DFT results

At the GGA-PBEsol level, the (1 0 0) face of monoclinic ordered W$_{0.6}$Mo$_{0.4}$ (space group C2/m, No. 12) (slab thickness = 13.0 Å) shows a work function of 4.42 eV. At the PET-MAD-S 1.6+D3(BJ) (machine-learned potential) level, trigonal In$_4$Ga$_2$P$_3$As$_3$ (space group P3m1, No. 156) shows a shear modulus (Hill average) of 31.63 GPa, a Young's modulus (Hill average) of 81.63 GPa, an elastic constant C11 of 110.7 GPa, an elastic constant C12 of 43.58 GPa, an elastic constant C13 of 36.24 GPa and an elastic constant C33 of 131.0 GPa.